{"compound": "α-cristobalite SiO2(101) with 4.9 single silanols per nm²", "system": "C atom (in C2H6ClSi; bonded to 3 H and Si; one of 2 alike) of the adsorbed product of the step O-H* + SiMe3Cl → O-SiMe2Cl* + CH4, coverage 0.61 per nm²", "method": "PBEsol ΔSCF on r2SCAN+rVV10 geometries", "remark": "its lab check passed, but had no case like this; the product may have lower forms", "C 1s binding energy (referenced to the vacuum level of the adsorbate-free surface, calibrated to one measured line) [eV]": 290.04}